Calculated properties

* CdTlN$_{3}$O$_{6}$ [R3, No. 146]: vdW-DF-cx (remark: doubtful: it includes the strain energy of another functional's geometry) ΔE$_{f}$ -0.6 eV/atom
* Zn$_{2}$TeSO$_{8}$ [P$\bar{4}$m2, No. 115]: DFT-HSE06 ΔE$_{f}$ -1.2 eV/atom
* Sn$_{2}$HgZnS$_{4}$ [Cm, No. 8]: WC (remark: doubtful: it includes the strain energy of another functional's geometry) ΔE$_{f}$ -0.4 eV/atom
* AcLaTl$_{2}$Te$_{3}$Se [C2/m, No. 12], Cm-type order, 42% pairs of dissimilar atoms: DFT-HSE06 ΔE$_{f}$ -1.4 eV/atom
* CaSiN$_{2}$ [P4/nmm, No. 129]: DFT (LDA) ΔE$_{f}$ -1.4 eV/atom
* Y6ScBN8 [P2/m]: optB88-vdW (remark: doubtful: it includes the strain energy of another functional's geometry) ΔE$_{f}$ -1.7 eV/atom
* Ta$_{2}$Mn [I4/mmm, No. 139]: PET-OMat-S (machine-learned potential) ΔE$_{f}$ -0.2 eV/atom
* Sn3ZrO [Pm-3m]: vdW-DF2 ΔE$_{f}$ -0.2 eV/atom
* ReRu$_{2}$Sb [I4/mmm, No. 139]: SevenNet-0 (machine-learned potential) ΔE$_{f}$ 0.3 eV/atom
* SrLa$_{2}$TaO$_{6}$ [R$\bar{3}$, No. 148]: LAK (remark: doubtful: it includes the strain energy of another functional's geometry) ΔE$_{f}$ -3.4 eV/atom
* TaNbZr$_{2}$Ti$_{4}$As$_{4}$ [Amm2, No. 38]: DFT-r2SCAN ΔE$_{f}$ -0.9 eV/atom
* TaIn$_{2}$O$_{4}$ [Imma, No. 74]: SevenNet-0 (machine-learned potential) (remark: doubtful: it relaxed to a cell whose proportions differ from the given one's by over 8%) ΔE$_{f}$ -1.8 eV/atom